DFT results

F on O's site in amorphous In-Ga oxide (In:Ga = 1:5), at an O site originally bonded to Ga at 1.82 Å, Ga at 1.85 Å, In at 2.13 Å, Fermi level at the conduction band minimum, against ½F2 and ½O2 by DD-PBE0 (remark: a learned potential made the glass; not checked against measurements; one site in one model; includes a lasting rearrangement of the glass) => formation energy in charge state -1 0.54 eV
surface-bound cyclo[CCHCHCHCH] on Si-terminated TiSi2(111) in the C54 structure by r2SCAN+rVV10//rev-vdW-DF2 (remark: the same calculation in rev-vdW-DF2 missed its lab check; the surface itself rearranges) => formation energy relative to CH4(g) and H2(g) 6.45 eV
process e⁻ + GeH2(C2H4) → GeH2⁻ + C2H4 (DEA, gas phase) by CCSD(T)//ωB97X-D3(BJ) (remark: not checked against measurements) => thermodynamic threshold (T = 0 K) -0.36 eV
reactant complex (RC) of the protolysis TaBr5(g) + N2H4(g) → Ta(NH2NH)Br4(g) + HBr(g), spin multiplicity 1 by ωB97X-D3(BJ) => entropy with respect to the infinitely separated reactants (298 K, 1 bar) -147.5 J/(mol K), overall charge on the first reactant's atoms by Hirshfeld (stockholder) partitioning -0.21 e